Computed values

Compound, Space group, Case, Functional, Result
Al8SbAs7, No. 216, "H_{Sb}, ordered alloy", DFT-r2SCAN, "distance from the H atom to its nearest neighbour, Al (charge +2) 1.92 Å; displacement of the H atom from the lattice site (charge +2) 0.90 Å; distance from the H atom to its nearest neighbour, Al (charge 0) 1.66 Å; displacement of the H atom from the lattice site (charge 0) 1.32 Å"
InAl3P4, No. 215, "H_{P}, ordered alloy", DD-RSH-CAM, "distance from the H atom to its nearest neighbour, Al (charge +2) 1.76 Å; displacement of the H atom from the lattice site (charge +2) 0.89 Å; distance from the H atom to its nearest neighbour, Al (charge 0) 1.83 Å; displacement of the H atom from the lattice site (charge 0) 1.31 Å; distance from the H atom to its nearest neighbour, Al (charge -1) 1.70 Å; displacement of the H atom from the lattice site (charge -1) 1.25 Å"
luzonite Ga3AlAs4, -, "H_{As}, ordered alloy", DD-RSH-CAM, "distance from the H atom to its nearest neighbour, Al (charge +2) 1.67 Å; displacement of the H atom from the lattice site (charge +2) 0.63 Å; distance from the H atom to its nearest neighbour, Al (charge 0) 1.81 Å; displacement of the H atom from the lattice site (charge 0) 1.25 Å; distance from the H atom to its nearest neighbour, Ga (charge -2) 1.62 Å; displacement of the H atom from the lattice site (charge -2) 1.11 Å"
Al2SbAs, No. 115, "H_{As}, ordered alloy", DFT-HSE06, "distance from the H atom to its nearest neighbour, Al (charge +2) 1.89 Å; displacement of the H atom from the lattice site (charge +2) 1.10 Å; distance from the H atom to its nearest neighbour, Al (charge 0) 1.80 Å; displacement of the H atom from the lattice site (charge 0) 1.40 Å; distance from the H atom to its nearest neighbour, Al (charge -2) 1.62 Å; displacement of the H atom from the lattice site (charge -2) 1.25 Å"
GaAlSb2, No. 115, "H_{Sb}, ordered alloy", DD-RSH-CAM, "distance from the H atom to its nearest neighbour, Al (charge 0) 1.69 Å; displacement of the H atom from the lattice site (charge 0) 1.29 Å; distance from the H atom to its nearest neighbour, Al (charge -1) 1.67 Å; displacement of the H atom from the lattice site (charge -1) 1.31 Å; distance from the H atom to its nearest neighbour, Al (charge -2) 1.67 Å; displacement of the H atom from the lattice site (charge -2) 1.23 Å"